DFT results

cubic LiAlF4 (P-43m), (110) surface plane, 11.7 Å film by vdW-DF-cx -> ionization energy 9.52 eV